DFT results

r2SCAN gives trigonal dihafnium nitride (Hf2N) [P-3m1, trigonal] a temperature coefficient of resistivity at room temperature of 0.39 % per K, a volume resistivity at 77 K of 5.9 uOhm cm, a lowest 8 nm nanowire resistivity among the three axes at room temperature of 48 uOhm cm, an electronic mean free path λ at room temperature weighted by contribution to the current of 3.3 nm, a Drude relaxation time at room temperature of 6.8 fs and an electron thermal conductivity ke at room temperature (WF law) of 18 W m⁻¹ K⁻¹. r2SCAN predicts that CaPtSi3 [I4mm] has a temperature coefficient of resistivity at room temperature of 0.39 % per K, a volume resistivity at 77 K of 2.9 uOhm cm, a lowest 8 nm nanowire resistivity among the three axes at room temperature of 39 uOhm cm, an electronic mean free path λ at room temperature weighted by contribution to the current of 7.8 nm, a Drude relaxation time at room temperature of 9.0 fs and an electron thermal conductivity ke at room temperature (WF law) of 31 W m⁻¹ K⁻¹. r2SCAN predicts that L12 Rh3V has a temperature coefficient of resistivity at room temperature of 0.37 % per K, a volume resistivity at 77 K of 1.3 uOhm cm, a lowest 8 nm nanowire resistivity among the three axes at room temperature of 23 uOhm cm, an electronic mean free path λ at room temperature weighted by contribution to the current of 10 nm, a Drude relaxation time at room temperature of 15 fs and an electron thermal conductivity ke at room temperature (WF law) of 70 W m⁻¹ K⁻¹. r2SCAN gives tetragonal Sc3Ge2 [P4/mbm, tetragonal] a temperature coefficient of resistivity at room temperature of 0.37 % per K, a volume resistivity at 77 K of 8.7 uOhm cm, a lowest 8 nm nanowire resistivity among the three axes at room temperature of 65 uOhm cm, an electronic mean free path λ at room temperature weighted by contribution to the current of 2.9 nm, a Drude relaxation time at room temperature of 8.0 fs and an electron thermal conductivity ke at room temperature (WF law) of 11 W m⁻¹ K⁻¹. PBEsol + spin-orbit coupling predicts that hexagonal Zr4C2SbSe [P-6m2, hexagonal] has a temperature coefficient of resistivity at room temperature of 0.39 % per K, a volume resistivity at 77 K of 3.7 uOhm cm, a lowest 8 nm nanowire resistivity among the three axes at room temperature of 36 uOhm cm, an electronic mean free path λ at room temperature weighted by contribution to the current of 8.6 nm, a Drude relaxation time at room temperature of 13 fs and an electron thermal conductivity ke at room temperature (WF law) of 30 W m⁻¹ K⁻¹. r2SCAN predicts that Y3MgN [Pm-3m] has a temperature coefficient of resistivity at room temperature of 0.35 % per K, a volume resistivity at 77 K of 29 uOhm cm, a lowest 8 nm nanowire resistivity among the three axes at room temperature of 200 uOhm cm, an electronic mean free path λ at room temperature weighted by contribution to the current of 3.4 nm, a Drude relaxation time at room temperature of 11 fs and an electron thermal conductivity ke at room temperature (WF law) of 5.1 W m⁻¹ K⁻¹. PBEsol + spin-orbit coupling gives hexagonal Al5W [P6_322, hexagonal] a temperature coefficient of resistivity at room temperature of 0.40 % per K, a volume resistivity at 77 K of 1.2 uOhm cm, a lowest 8 nm nanowire resistivity among the three axes at room temperature of 35 uOhm cm, an electronic mean free path λ at room temperature weighted by contribution to the current of 23 nm, a Drude relaxation time at room temperature of 28 fs and an electron thermal conductivity ke at room temperature (WF law) of 64 W m⁻¹ K⁻¹. r2SCAN gives NdCuSb2 [P4/nmm] a temperature coefficient of resistivity at room temperature of 0.35 % per K, a volume resistivity at 77 K of 4.6 uOhm cm, a lowest 8 nm nanowire resistivity among the three axes at room temperature of 37 uOhm cm, an electronic mean free path λ at room temperature weighted by contribution to the current of 8.9 nm, a Drude relaxation time at room temperature of 8.5 fs and an electron thermal conductivity ke at room temperature (WF law) of 32 W m⁻¹ K⁻¹. PBEsol + spin-orbit coupling predicts that tetragonal IrRhScSi2 [I-4m2, tetragonal] has a temperature coefficient of resistivity at room temperature of 0.38 % per K, a volume resistivity at 77 K of 2.8 uOhm cm, a lowest 8 nm nanowire resistivity among the three axes at room temperature of 23 uOhm cm, an electronic mean free path λ at room temperature weighted by contribution to the current of 8.4 nm, a Drude relaxation time at room temperature of 13 fs and an electron thermal conductivity ke at room temperature (WF law) of 38 W m⁻¹ K⁻¹. r2SCAN gives hexagonal Bi2GaHf6 [P-62m, hexagonal] a temperature coefficient of resistivity at room temperature of 0.35 % per K, a volume resistivity at 77 K of 11 uOhm cm, a lowest 8 nm nanowire resistivity among the three axes at room temperature of 43 uOhm cm, an electronic mean free path λ at room temperature weighted by contribution to the current of 9.4 nm, a Drude relaxation time at room temperature of 25 fs and an electron thermal conductivity ke at room temperature (WF law) of 13 W m⁻¹ K⁻¹. r2SCAN predicts that tetragonal Al3Ga4ZnBa2 [P-4m2, tetragonal] has a temperature coefficient of resistivity at room temperature of 0.36 % per K, a volume resistivity at 77 K of 5.1 uOhm cm, a lowest 8 nm nanowire resistivity among the three axes at room temperature of 51 uOhm cm, an electronic mean free path λ at room temperature weighted by contribution to the current of 8.4 nm, a Drude relaxation time at room temperature of 11 fs and an electron thermal conductivity ke at room temperature (WF law) of 25 W m⁻¹ K⁻¹. PBEsol + spin-orbit coupling predicts that rhombohedral Mo2WV2 [R-3m, rhombohedral] has a temperature coefficient of resistivity at room temperature of 0.39 % per K, a volume resistivity at 77 K of 0.66 uOhm cm, a lowest 8 nm nanowire resistivity among the three axes at room temperature of 16 uOhm cm, an electronic mean free path λ at room temperature weighted by contribution to the current of 13 nm, a Drude relaxation time at room temperature of 19 fs and an electron thermal conductivity ke at room temperature (WF law) of 110 W m⁻¹ K⁻¹. r2SCAN predicts that ErAu3 [Pmmn] has a temperature coefficient of resistivity at room temperature of 0.34 % per K, a volume resistivity at 77 K of 3.4 uOhm cm, a lowest 8 nm nanowire resistivity among the three axes at room temperature of 28 uOhm cm, an electronic mean free path λ at room temperature weighted by contribution to the current of 12 nm, a Drude relaxation time at room temperature of 13 fs and an electron thermal conductivity ke at room temperature (WF law) of 48 W m⁻¹ K⁻¹. r2SCAN predicts that rhombohedral In3Cu8Y [R3m, rhombohedral] has a temperature coefficient of resistivity at room temperature of 0.35 % per K, a volume resistivity at 77 K of 2.8 uOhm cm, a lowest 8 nm nanowire resistivity among the three axes at room temperature of 31 uOhm cm, an electronic mean free path λ at room temperature weighted by contribution to the current of 18 nm, a Drude relaxation time at room temperature of 24 fs and an electron thermal conductivity ke at room temperature (WF law) of 49 W m⁻¹ K⁻¹. PBEsol + spin-orbit coupling gives cubic InAuZr6 [Pm-3, cubic] a temperature coefficient of resistivity at room temperature of 0.36 % per K, a volume resistivity at 77 K of 6.7 uOhm cm, a lowest 8 nm nanowire resistivity among the three axes at room temperature of 60 uOhm cm, an electronic mean free path λ at room temperature weighted by contribution to the current of 5.6 nm, a Drude relaxation time at room temperature of 11 fs and an electron thermal conductivity ke at room temperature (WF law) of 18 W m⁻¹ K⁻¹. r2SCAN gives BaPd2As2 [P4/mmm] a temperature coefficient of resistivity at room temperature of 0.35 % per K, a volume resistivity at 77 K of 5.6 uOhm cm, a lowest 8 nm nanowire resistivity among the three axes at room temperature of 37 uOhm cm, an electronic mean free path λ at room temperature weighted by contribution to the current of 8.9 nm, a Drude relaxation time at room temperature of 9.9 fs and an electron thermal conductivity ke at room temperature (WF law) of 27 W m⁻¹ K⁻¹. r2SCAN gives rhombohedral La8GeAs3Se4 [R-3m, rhombohedral] a temperature coefficient of resistivity at room temperature of 0.35 % per K, a volume resistivity at 77 K of 3.9 uOhm cm, a lowest 8 nm nanowire resistivity among the three axes at room temperature of 54 uOhm cm, an electronic mean free path λ at room temperature weighted by contribution to the current of 11 nm, a Drude relaxation time at room temperature of 16 fs and an electron thermal conductivity ke at room temperature (WF law) of 32 W m⁻¹ K⁻¹. PBEsol + spin-orbit coupling gives orthorhombic RuTh [Cmcm, orthorhombic] a temperature coefficient of resistivity at room temperature of 0.35 % per K, a volume resistivity at 77 K of 6.6 uOhm cm, a lowest 8 nm nanowire resistivity among the three axes at room temperature of 39 uOhm cm, an electronic mean free path λ at room temperature weighted by contribution to the current of 5.4 nm, a Drude relaxation time at room temperature of 11 fs and an electron thermal conductivity ke at room temperature (WF law) of 22 W m⁻¹ K⁻¹. r2SCAN gives Ba4CaMg3 [Pmmm] a temperature coefficient of resistivity at room temperature of 0.34 % per K, a volume resistivity at 77 K of 18 uOhm cm, a lowest 8 nm nanowire resistivity among the three axes at room temperature of 79 uOhm cm, an electronic mean free path λ at room temperature weighted by contribution to the current of 3.7 nm, a Drude relaxation time at room temperature of 9.0 fs and an electron thermal conductivity ke at room temperature (WF law) of 9.1 W m⁻¹ K⁻¹. PBEsol + spin-orbit coupling gives cubic HgLi3 [Fm-3m, cubic] a temperature coefficient of resistivity at room temperature of 0.36 % per K, a volume resistivity at 77 K of 4.2 uOhm cm, a lowest 8 nm nanowire resistivity among the three axes at room temperature of 34 uOhm cm, an electronic mean free path λ at room temperature weighted by contribution to the current of 4.9 nm, a Drude relaxation time at room temperature of 5.6 fs and an electron thermal conductivity ke at room temperature (WF law) of 33 W m⁻¹ K⁻¹. r2SCAN predicts that orthorhombic GaY4Ge3 [Pmm2, orthorhombic] has a temperature coefficient of resistivity at room temperature of 0.36 % per K, a volume resistivity at 77 K of 5.1 uOhm cm, a lowest 8 nm nanowire resistivity among the three axes at room temperature of 22 uOhm cm, an electronic mean free path λ at room temperature weighted by contribution to the current of 6.4 nm, a Drude relaxation time at room temperature of 12 fs and an electron thermal conductivity ke at room temperature (WF law) of 22 W m⁻¹ K⁻¹. r2SCAN predicts that hexagonal Cu2Nb [P6/mmm, hexagonal] has a temperature coefficient of resistivity at room temperature of 0.37 % per K, a volume resistivity at 77 K of 1.2 uOhm cm, a lowest 8 nm nanowire resistivity among the three axes at room temperature of 5.2 uOhm cm, an electronic mean free path λ at room temperature weighted by contribution to the current of 15 nm, a Drude relaxation time at room temperature of 22 fs and an electron thermal conductivity ke at room temperature (WF law) of 77 W m⁻¹ K⁻¹. r2SCAN predicts that inverse perovskite InSc3N has a temperature coefficient of resistivity at room temperature of 0.42 % per K, a volume resistivity at 77 K of 1.6 uOhm cm, a lowest 8 nm nanowire resistivity among the three axes at room temperature of 49 uOhm cm, an electronic mean free path λ at room temperature weighted by contribution to the current of 9.8 nm, a Drude relaxation time at room temperature of 26 fs and an electron thermal conductivity ke at room temperature (WF law) of 34 W m⁻¹ K⁻¹. r2SCAN predicts that delafossite RhPdO2 has a temperature coefficient of resistivity at room temperature of 0.36 % per K, a volume resistivity at 77 K of 2.6 uOhm cm, a lowest 8 nm nanowire resistivity among the three axes at room temperature of 16 uOhm cm, an electronic mean free path λ at room temperature weighted by contribution to the current of 19 nm, a Drude relaxation time at room temperature of 32 fs and an electron thermal conductivity ke at room temperature (WF law) of 54 W m⁻¹ K⁻¹. r2SCAN gives tetragonal MoTaN [P4/nmm, tetragonal] (remark: Its bands change steeply within kT of the Fermi level, as in a semimetal, so the values depend strongly on where the functional puts the bands' edges) a temperature coefficient of resistivity at room temperature of 0.39 % per K, a volume resistivity at 77 K of 1.7 uOhm cm, a lowest 8 nm nanowire resistivity among the three axes at room temperature of 24 uOhm cm, an electronic mean free path λ at room temperature weighted by contribution to the current of 15 nm, a Drude relaxation time at room temperature of 13 fs and an electron thermal conductivity ke at room temperature (WF law) of 59 W m⁻¹ K⁻¹. r2SCAN gives rock-salt TiN [Fm-3m] a temperature coefficient of resistivity at room temperature of 0.43 % per K, a volume resistivity at 77 K of 1.2 uOhm cm, a lowest 8 nm nanowire resistivity among the three axes at room temperature of 21 uOhm cm, an electronic mean free path λ at room temperature weighted by contribution to the current of 3.8 nm, a Drude relaxation time at room temperature of 4.8 fs and an electron thermal conductivity ke at room temperature (WF law) of 44 W m⁻¹ K⁻¹. r2SCAN gives orthorhombic InRhCa [Pnma, orthorhombic] a temperature coefficient of resistivity at room temperature of 0.35 % per K, a volume resistivity at 77 K of 3.6 uOhm cm, a lowest 8 nm nanowire resistivity among the three axes at room temperature of 26 uOhm cm, an electronic mean free path λ at room temperature weighted by contribution to the current of 9.1 nm, a Drude relaxation time at room temperature of 14 fs and an electron thermal conductivity ke at room temperature (WF law) of 40 W m⁻¹ K⁻¹. PBEsol + spin-orbit coupling predicts that rhombohedral GeSbTe3 [R3m, rhombohedral] has a temperature coefficient of resistivity at room temperature of 0.34 % per K, a volume resistivity at 77 K of 7.1 uOhm cm, a lowest 8 nm nanowire resistivity among the three axes at room temperature of 49 uOhm cm, an electronic mean free path λ at room temperature weighted by contribution to the current of 5.0 nm, a Drude relaxation time at room temperature of 6.5 fs and an electron thermal conductivity ke at room temperature (WF law) of 22 W m⁻¹ K⁻¹. r2SCAN gives rhombohedral Rh3Te8 [R-3, rhombohedral] a temperature coefficient of resistivity at room temperature of 0.35 % per K, a volume resistivity at 77 K of 11 uOhm cm, a lowest 8 nm nanowire resistivity among the three axes at room temperature of 76 uOhm cm, an electronic mean free path λ at room temperature weighted by contribution to the current of 9.7 nm, a Drude relaxation time at room temperature of 15 fs and an electron thermal conductivity ke at room temperature (WF law) of 12 W m⁻¹ K⁻¹. PBEsol + spin-orbit coupling predicts that YTaB4 [P6/mmm] has a temperature coefficient of resistivity at room temperature of 0.50 % per K, a volume resistivity at 77 K of 0.63 uOhm cm, a lowest 8 nm nanowire resistivity among the three axes at room temperature of 24 uOhm cm, an electronic mean free path λ at room temperature weighted by contribution to the current of 25 nm, a Drude relaxation time at room temperature of 30 fs and an electron thermal conductivity ke at room temperature (WF law) of 86 W m⁻¹ K⁻¹. r2SCAN gives Sc2Ti2N3 [C2/m] a temperature coefficient of resistivity at room temperature of 0.48 % per K, a volume resistivity at 77 K of 1.9 uOhm cm, a lowest 8 nm nanowire resistivity among the three axes at room temperature of 54 uOhm cm, an electronic mean free path λ at room temperature weighted by contribution to the current of 5.7 nm, a Drude relaxation time at room temperature of 16 fs and an electron thermal conductivity ke at room temperature (WF law) of 17 W m⁻¹ K⁻¹. r2SCAN predicts that tetragonal AlZn2Rh4Ti [P4/mmm, tetragonal] has a temperature coefficient of resistivity at room temperature of 0.37 % per K, a volume resistivity at 77 K of 0.87 uOhm cm, a lowest 8 nm nanowire resistivity among the three axes at room temperature of 14 uOhm cm, an electronic mean free path λ at room temperature weighted by contribution to the current of 34 nm, a Drude relaxation time at room temperature of 46 fs and an electron thermal conductivity ke at room temperature (WF law) of 110 W m⁻¹ K⁻¹.